{"formula": "gaseous Ru(CO)2(PH3)", "case": "name: dicarbonyl(phosphine)ruthenium", "xc": "binary-encounter-Bethe (BEB) theory on G0W0 levels//ωB97X-D3(BJ)", "remark": "not checked against measurements", "total EI cross section (8 eV) [Å²]": 0.318, "total EI cross section (10 eV) [Å²]": 1.45, "total EI cross section (12 eV) [Å²]": 2.66, "total EI cross section (15 eV) [Å²]": 4.51, "total EI cross section (20 eV) [Å²]": 8.41, "total EI cross section (30 eV) [Å²]": 13.8}
{"formula": "gaseous NbO(OMe)", "case": "name: methoxooxoniobium", "xc": "binary-encounter-Bethe (BEB) theory on G0W0 levels//ωB97X-D3(BJ)", "remark": "not checked against measurements", "total EI cross section (8 eV) [Å²]": 0.156, "total EI cross section (10 eV) [Å²]": 0.686, "total EI cross section (12 eV) [Å²]": 1.31, "total EI cross section (15 eV) [Å²]": 2.84, "total EI cross section (20 eV) [Å²]": 5.37, "total EI cross section (30 eV) [Å²]": 8.70}